Compound; Symmetry; Functional; Result
LaScSe3(100) surface; #62; r²SCAN+rVV10; surface energy γ 0.80 J/m^2
Si: the Si(001) surface with 1 F, 1 Si and 1 H added, structure 9815a5; -; PBEsol; ΔE vs. initial structure -0.29 eV